First-principles data

r2SCAN meta-GGA gives the neutral Cl self-interstitial (Cl$_\text{i}$) in argyrodite Li$_6$PO$_5$Cl (relative to the pure elements, supercell of 52 atoms) a formation energy of 6.5 eV.
r2SCAN+D3(BJ)-ATM gives a neutral Cu interstitial in BeP2 in P21/c (24-atom cell, Be-rich) a formation energy of 1.8 eV.
HSE06 hybrid DFT predicts that the neutral Rb self-interstitial (Rb$_\text{i}$) in RbCsTe$_3$ in No. 9 (relative to the pure elements, supercell of 30 atoms) (remark: doubtful: it includes the strain energy of another functional's geometry) has a formation energy of 0.5 eV.
HSE06 hybrid DFT predicts that a neutral Sn vacancy (site 2 of 4) in AuCu7Sn8 in P-3m1 (48-atom cell, from the pure elements) (remark: doubtful: it includes the strain energy of another functional's geometry) has a formation energy of 1.4 eV.
HSE06 hybrid DFT gives a neutral Pb vacancy in Cs2AgPbCl6 in I4/m (40-atom cell, from the pure elements) (remark: doubtful: it includes the strain energy of another functional's geometry) a formation energy of 3.8 eV.
PET-OMAD-S (machine-learned potential) predicts that a neutral Sc-on-Y antisite defect (Sc$_\text{Y}$) in ScYSe$_2$ in No. 164 (relative to the pure elements, supercell of 36 atoms) has a formation energy of 0.3 eV.
DFT-LDA gives a neutral Zn vacancy in CdZnIn4O8 in R3m (56-atom cell, from the pure elements) (remark: doubtful: it includes the strain energy of another functional's geometry) a formation energy of 5.7 eV.
DFT (PBEsol) gives a neutral W-on-Nb antisite defect (W$_\text{Nb}$) (site 1 of 2) in MoW$_4$Nb$_3$ in No. 123 (relative to the pure elements, supercell of 32 atoms) a formation energy of -0.1 eV.
DFT (PBEsol) gives a neutral vacancy on the In sublattice (V$_\text{In}$) in BiIn$_2$Ni$_6$Sb in No. 187 (relative to the pure elements, supercell of 30 atoms) (remark: doubtful) a formation energy of 3.0 eV.
r2SCAN+D3(BJ) gives a neutral vacancy on the Se sublattice (V$_\text{Se}$) (site 2 of 2) in Hf$_2$S$_2$SeTe in No. 1 (relative to the pure elements, supercell of 24 atoms) a formation energy of 4.1 eV.
r2SCAN+SOC gives a neutral Sn-on-Pd antisite defect (Sn$_\text{Pd}$) in Sn$_2$AuPdLa in No. 129 (relative to the pure elements, supercell of 30 atoms) (remark: doubtful: it includes the strain energy of another functional's geometry) a formation energy of 1.8 eV.
rMS-RPBEl predicts that a neutral Ni-on-Ge antisite defect (Ni$_\text{Ge}$) (4-fold site) in CuNi$_4$Ca$_2$Ge$_3$ in No. 115 (relative to the pure elements, supercell of 30 atoms) (remark: doubtful: it includes the strain energy of another functional's geometry) has a formation energy of 1.6 eV.
DFT-LDA gives the neutral Ge vacancy in Al1 Ge1 La1 O5 in C2/c (48-atom simulation cell, with respect to the elemental phases) (remark: doubtful: it includes the strain energy of another functional's geometry) a formation energy of 7.4 eV.
DFT-LDA predicts that a neutral vacancy on the O sublattice (V$_\text{O}$) in LiGaO$_2$ (lithium gallate) in No. 122 (relative to the pure elements, supercell of 32 atoms) (remark: doubtful: it includes the strain energy of another functional's geometry) has a formation energy of 4.4 eV.
PET-OMat-S (machine-learned potential) gives a neutral Pd vacancy in Na2PdO3 in C2/m (36-atom cell, from the pure elements) a formation energy of 5.1 eV.
PET-OMAD-S (machine-learned potential) gives a neutral Al-on-Ga antisite (site 2 of 4) in Ga2AlPSb2 in P1 (36-atom cell, from the pure elements) a formation energy of -0.2 eV.
r2SCAN meta-GGA gives a neutral H interstitial in Al4Hf2ZrC6 in R-3m (52-atom cell, from the pure elements) a formation energy of -0.1 eV.
HSE06 hybrid DFT predicts that a neutral vacancy on the Au sublattice (V$_\text{Au}$) in AuAgBaS$_2$ in No. 12 (relative to the pure elements, supercell of 30 atoms) (remark: doubtful: it includes the strain energy of another functional's geometry) has a formation energy of 1.3 eV.
AM05 predicts that a neutral Ga-on-Y antisite defect (Ga$_\text{Y}$) in Ga$_2$Zn$_6$Y in No. 123 (relative to the pure elements, supercell of 36 atoms) (remark: doubtful: it includes the strain energy of another functional's geometry) has a formation energy of 3.2 eV.
TM predicts that a neutral vacancy on the In sublattice (V$_\text{In}$) in In$_2$Mg$_6$N in No. 225 (relative to the pure elements, supercell of 72 atoms) (remark: doubtful: it includes the strain energy of another functional's geometry) has a formation energy of 1.0 eV.
PET-OMAD-S (machine-learned potential) gives a neutral vacancy on the Al sublattice (V$_\text{Al}$) (next to 2 Al and 8 Mg) in Al$_3$Mg$_9$Ba in No. 2 (relative to the pure elements, supercell of 26 atoms) a formation energy of 0.8 eV.
DFT (PBEsol) gives a neutral Cr-on-N antisite defect (Cr$_\text{N}$) (site 1 of 2) in WCrN$_2$ in No. 8 (relative to the pure elements, supercell of 32 atoms) a formation energy of 4.3 eV.
r2SCAN+D3(BJ)-ATM gives a neutral Zn-on-Cd antisite in CdZn3S2Se2 in Pm (32-atom cell, from the pure elements) a formation energy of -0.2 eV.
r2SCAN+SOC predicts that a neutral Nb-on-W antisite (next to 2 Nb, 2 Ta and 4 W) in Ta3Nb2W5 in P2/m (40-atom cell, from the pure elements) (remark: doubtful: it includes the strain energy of another functional's geometry) has a formation energy of 0.2 eV.